DFT results

monoclinic hafnium oxide (space group P21/c), Zr–Cu defect pair (Zr(Hf)–Cu(i)), charge 0, spin 1/2, about C1 symmetry, nucleus: Hf with 7 O at 2.04 to 2.28 Å, 3.45 Å from the atom with the most spin by PBEsol on HSE06 geometries (remark: hardly checked against measurements for such a metal; this charge is never the stable one; the isotropic part lacks core polarization) => Hf-177 isotropic HFCC 44.5 MHz, axial part (A∥ − A_iso)/2 of the ¹⁷⁷Hf hyperfine tensor 1.31 MHz